r²SCAN + one-dimensional multiphonon theory with HSE06 coupling predicts that substitutional Rh in silicon-I (total magnetic moment 1 μB for q = 0 and 0 μB for q = -1) (remark: such values missed their lab check badly, and real capture can be far faster) has a direct nonradiative multiphonon electron capture cross section at room temperature, initial charge state 0 of 3.4e-16 cm².
r²SCAN+rVV10 gives GeH4 adsorbed on NH2/NH-terminated amorphous Si3N4 (4.3 NH2/nm², 4.3 NH/nm²) (A = 1.16 nm² per cell) (remark: one patch of a glass that a learned potential made; the slab has a lower form) a shortest germanium–nitrogen distance, from the molecule to the surface of 3.11 Å and a net molecular charge in the adsorbed state (Bader partitioning) of -0.01 e.
PBEsol on r²SCAN+rVV10 geometries gives La/Li-substituted SrTiO3 in the perovskite structure (1 Sr-site La and 1 Sr-site Li per 4 f.u.) (lowest-energy configuration found, zero stress, space group Cm, pseudocubic axes with a ≤ b ≤ c) (remark: this method missed its lab check) a high-frequency dielectric constant along a of 5.97, an ε∞ (E ∥ b) of 5.80 and a clamped-ion dielectric constant in the c direction of 5.74.
ωB97M-V//ωB97X-D3(BJ) predicts that the gas-phase ion-pair formation e⁻ + SeH(iPr) → SeH⁻ + iPr⁺ + e⁻ (remark: not checked against measurements) has a thermodynamic threshold (T = 0 K) of 7.69 eV.
r2SCAN gives an ordered alloy with Si on 1 of 8 Ga sites in GaAs in F-43m (neutral Ga7SiAs8 cell of symmetry F-43m, in tension along [111], other stresses relaxed) a lateral strain ε_lat normal to the plane containing the load axis and [1-10] at 1% longitudinal tensile strain of -0.3 %, a lateral strain ε_lat normal to the plane containing the load axis and [1-10] at 2.5% longitudinal tensile strain of -0.6 %, a lateral strain ε_lat normal to the plane containing the load axis and [1-10] at 5% longitudinal tensile strain of -1.1 %, a lateral strain ε_lat normal to the plane containing the load axis and [1-10] at 7.5% longitudinal tensile strain of -1.5 %, a lateral strain ε_lat normal to the plane containing the load axis and [1-10] at 10% longitudinal tensile strain of -1.8 % and a lateral strain ε_lat normal to the plane containing the load axis and [1-10] at 12.5% longitudinal tensile strain of -2.0 %.
r²SCAN+rVV10 gives the reaction MoOCl4 → MoOCl3* + Cl* at a full inhibitor layer of trimethoxy(propyl)silane (bound by Si(nPr)(OMe)3 → SiC5H13O2* + CH2O* + ½ H2; 2.0 per nm²) on W(110) (clean surface) (A = 1.48 nm² per cell) (remark: not checked against measurements; the inhibitors move aside, over an unknown barrier) an ETS relative to the separated reactants of -2.40 eV.
HSE06-D3(BJ)//r²SCAN+rVV10 gives the reaction Al* + 3 F* + 2 NH3(g) → Al vacancy + AlF3(NH3)2(g) at a top Al atom (originally bonded to 3 F and 3 O) on fluorinated α-Al2O3(0001) with 10.2×10¹⁴ F/cm² (surface: rebuilt, cell area: 1.37 nm²) (remark: not checked against measurements; the starting site has a lower form; the surface has many rebuilt forms, and lower ones may exist) an energy change of the overall reaction per etched atom of 1.82 eV.
r²SCAN+rVV10 gives the removal of one surface atom as NiBr2(g) on initially bare NiAl(110), after adsorbing 13.0 Br per nm² (0.92 nm² cell) (remark: not checked against measurements; a rebuilt layer, which a real surface needn't reach; an upper bound) a ΔE_rem (minimum over sites found, any ligands supplied by the surface) of 3.88 eV.